Calculated properties

Task: estimate the r²SCAN+rVV10 with HSE06 band edges result for the CsCl(110)/CuGaS2(101) heterointerface.
Answer: valence offset (film less substrate) -2.16 eV and conduction offset (film less substrate) 2.25 eV

Task: estimate the r²SCAN+rVV10 with HSE06 band edges result for P4/nmm PrOCl(001) on I4/mmm Pr2O2Te(101) (remark: 4f levels left out).
Answer: valence offset (film less substrate) -4.84 eV and conduction offset (film less substrate) -1.19 eV